| compound | symmetry | case | functional | remark | cell volume per atom [Å3/atom] |
|---|---|---|---|---|---|
| ordered Na$_{0.5}$Li$_{0.5}$I$_{3}$O$_{8}$ | P-4, #81 | +1.6% biaxial strain in the (100) plane | PET-OMat-S (machine-learned potential) | doubtful: the cells may differ in a second way, such as a distortion that only some of them made, so their differences needn't come from the stated change | 16.7 |